First-principles data

[PBEsol on HSE06 geometries] wurtzite AlN [P63mc], Ca on Al's site next to Zn on Al's site, charge 0, spin 1, about C1 symmetry, nucleus: Al with 4 N at 1.86 to 1.89 Å, 3.99 Å from the atom with the most spin: ²⁷Al nuclear quadrupole coupling constant (NQCC) = -3.36 MHz, net spin within the atom's Voronoi cell = 0.002 electrons
[HSE06 hybrid DFT] α-Al2O3 [R-3c], C on O's site next to Si on Al's site, charge 0, spin 1/2, about C1 symmetry, nucleus: Al with 5 O at 1.87 to 2.05 Å and 1 C at 2.04 Å, 2.04 Å from the atom with the most spin: ²⁷Al nuclear quadrupole coupling constant (NQCC) = -6.13 MHz, quadrupole asymmetry parameter = 0.29, net spin within the atom's Voronoi cell = 0.037 electrons, PAW-sphere s spin population of the atom = 0.008 electrons, site-projected net spin of p character (PAW sphere) = 0.013 electrons, integrated d spin density inside the atomic PAW sphere = 0.007 electrons